Simulation summary

SnOS in P2_13, +3% axial strain in the [110] direction; PET-OMat-S (machine-learned potential); E_strained − E_unstrained: 2.101 meV per atom; uniaxial stress (tension positive): 1.389 GPa
Mo3Cr3Si2 in R32, +1.5% uniaxial strain along [0001]; CHGNet 0.3.0 (machine-learned potential); E_strained − E_unstrained: 1.441 meV per atom; uniaxial stress (tension positive): 2.226 GPa